DFT results

The reaction Ru(tmm)(CO)3 → Ru(tmm)(CO)2* + CO* (Ru(tmm)(CO)3 = tricarbonyl(trimethylenemethane)ruthenium) at a full inhibitor layer of acetone (bound by acetone → C3H5O* + ½ H2; 3.4 per nm²) on pristine TiN(100) (1.78 nm² cell, gas at 10 Pa) was studied in transition-state theory on rev-vdW-DF2//r2SCAN+rVV10 (remark: not checked against measurements; from a constrained structure, not a true saddle; its electronic state is in doubt; other bonds change too; the product can fall back, so it assumes a further step that takes 1 s; with estimated vibrations), where its log10(r$_{net}$ / s⁻¹) per site at 150 °C, competing reactions neglected equals -21.0, its log10(r$_{net}$ / s⁻¹) per site at 250 °C, competing reactions neglected equals -19.6 and its log10(r$_{net}$ / s⁻¹) per site at 350 °C, competing reactions neglected equals -18.6.
The reaction [C2H3O2]* + HfCp(OMe)3 → OMe* + [C2H3O2]Hf(C5H5)(OMe)2* (HfCp(OMe)3 = (cyclopentadienyl)trimethoxohafnium) at a full inhibitor layer of acetic acid (bound by AcOH + OH* → C2H3O2* + H2O; 6.7 per nm²), less one molecule per cell, on OH-terminated amorphous HfO$_{2}$ (6.7 OH nm⁻²) (1.19 nm² cell) was studied in HSE06-D3(BJ)//r2SCAN+rVV10 (remark: not checked against measurements; a higher saddle may lie on the way; an unconfirmed saddle; one patch of a glass that a learned potential made), where its transition-state energy referenced to the reactants at infinite separation equals 0.48 eV and its activation barrier from the adsorbed state equals 1.31 eV.
Within optB88-vdW//r2SCAN+rVV10, the reaction [C4H9S]* + Ru(EtCp)2 → EtCp* + [C4H9S]Ru(EtCp) (Ru(EtCp)2 = bis(ethylcyclopentadienyl)ruthenium) at a full inhibitor layer of butanethiol (bound by BuSH → C4H9S* + ½ H2; 5.9 per nm²) on bare copper(100) (1.01 nm² cell) (remark: not checked against measurements; a surface atom is drawn up, over an unknown barrier; an inhibitor lifts off the surface, over an unknown barrier; from a constrained structure, not a true saddle) is found to have a transition-state energy referenced to the reactants at infinite separation of 3.60 eV.
Within transition-state theory on r2SCAN+rVV10, the reaction Hf(NMe2)4 → Hf(NMe2)3* + NMe2* (Hf(NMe2)4 = tetrakis(dimethylamido)hafnium) at a full inhibitor layer of butanethiol (bound by BuSH → C4H9S* + ½ H2; 6.1 per nm²), less one molecule per cell, on bare W(110) (1.48 nm² cell, gas at 10 Pa) (remark: not checked against measurements; from a constrained structure, not a true saddle; the final products' energy is unknown; the reference layer relaxed to a lower form; with estimated vibrations) is found to have a log10(r$_{net}$ / s⁻¹) per site at 150 °C, competing reactions neglected of -65.4, a log10(r$_{net}$ / s⁻¹) per site at 250 °C, competing reactions neglected of -54.3 and a log10(r$_{net}$ / s⁻¹) per site at 350 °C, competing reactions neglected of -46.7.
The reaction Ru(EtCp)2 → Ru(EtCp)* + EtCp* (Ru(EtCp)2 = bis(ethylcyclopentadienyl)ruthenium) on bare Ru(10-10) (0.92 nm² cell) was studied in optB88-vdW//r2SCAN+rVV10 (remark: r2SCAN+rVV10 missed its lab check on barriers; a higher saddle may lie on the way; crowded by its periodic images; its electronic state is in doubt; r2SCAN+rVV10's magnetism here may be an artefact; the adsorbed molecule has a nearly broken bond; the saddle may be that of another motion), where its activation barrier from the adsorbed state equals 0.67 eV.
The reaction O-H* + RuCpEt(CO)2 → O-RuEt(CO)2* + CpH (RuCpEt(CO)2 = dicarbonyl(cyclopentadienyl)(ethyl)ruthenium) at a full inhibitor layer of acetic acid (bound by AcOH + OH* → C2H3O2* + H2O; 3.4 per nm²), less one molecule per cell, on OH-terminated amorphous SiO$_{2}$ (4.1 OH nm⁻²) (1.45 nm² cell, gas at 10 Pa) was studied in transition-state theory on r2SCAN+rVV10 (remark: not checked against measurements; one patch of a glass that a learned potential made; the slab has a lower form; with estimated vibrations), where its log10(k$_{des}$/s⁻¹) of the gaseous product at 250 °C equals 7.8 and its log10 of the reactive uptake coefficient at 250 °C equals -13.2.
Within transition-state theory on r2SCAN+rVV10, the reaction N-H* + HfCl4 → N-HfCl3* + HCl at a full inhibitor layer of phenol (bound by phenol → C6H5O* + H*; 1.7 per nm²), less one molecule per cell, on a-Si$_{3}$N$_{4}$ with 4.3 NH$_{2}$/nm² and 4.3 NH/nm² (1.16 nm² cell, gas at 10 Pa) (remark: not checked against measurements; its edge-sharing tetrahedra may be unusually reactive; one patch of a glass that a learned potential made; the slab has a lower form; with estimated vibrations) is found to have a log10(r$_{net}$ / s⁻¹) per site at 150 °C, competing reactions neglected of 2.9, a log10(r$_{net}$ / s⁻¹) per site at 250 °C, competing reactions neglected of 4.1 and a log10(r$_{net}$ / s⁻¹) per site at 350 °C, competing reactions neglected of 4.1.